With B3LYP, we obtain for cubic Laves phase LaRu₂ a μ_spin(La) of 0.07 Bohr magnetons and a μ_spin(Ru) of 0.94 Bohr magnetons.